DFT results

When the (210) surface of Ba2AlTaO6 (Fm-3m) is calculated with r²SCAN, the surface energy is 1.35 J/m².
We ran r²SCAN on the (100) surface of ScAlTeO6 (P42nm) and found that its surface energy is 1.38 J/m².
When the (101) surface of CaSnO3 (Pnma) is calculated with r²SCAN, the surface energy is 1.44 J/m².
When AsKZn (11-24) (P63/mmc) is calculated with r2SCAN+rVV10, the surface energy is 0.59 J/m².
When Br3CsF2MoO (-111) (P-1) is calculated with r2SCAN+rVV10, the surface energy is 0.11 J/m².
We ran r²SCAN on pyrite-type gold diantimonide (100) and found that its surface energy is 0.38 J/m².
When Ba2BiO6Y (001) (C2/m) is calculated with r²SCAN, the surface energy is 1.06 J/m².
When the (103) surface of La2ZnO2 (I4/mmm) is calculated with r²SCAN, the surface energy is 0.65 J/m².
We ran r2SCAN+rVV10 on the (10-11) surface of Ca2GeSe3 (P-3m1) and found that its surface energy is 0.51 J/m².
We ran r²SCAN on CdCu2S3SiTe (001) (Cm) and found that its surface energy is 0.31 J/m².
When Be8Si3 (001) (Ibam) is calculated with r²SCAN (remark: perhaps lowered by a distortion), the surface energy is 0.47 J/m².
We ran r²SCAN on AsBZr2 (0001) (P63/mmc) and found that its surface energy is 2.44 J/m².
When Mg2Re4Si5 (001) (Ibam) is calculated with r²SCAN, the surface energy is 1.68 J/m².
When the (01-18) surface of NaAgIn2Se4 (R-3m) is calculated with r²SCAN, the surface energy is 0.28 J/m².
When Al2GaP3 (100) (Amm2) is calculated with r²SCAN (remark: may be polar), the surface energy is 1.11 J/m².
We ran r²SCAN on BiLu2Sc2SiTe2 (01-18) (R-3m) and found that its surface energy is 0.57 J/m².